DFT results

| Crystal | Symmetry | Method | Remark | Cell volume per atom [Å³ per atom] |
|---|---|---|---|---|
| trigonal LaMgZn2Al2 | P-3m1 | GAM | doubtful: it relaxed to a cell whose proportions differ from the given one's by over 8% | 20.1 |
| Pb5S4Te | R-3m | GGA-PBEsol | - | 27.1 |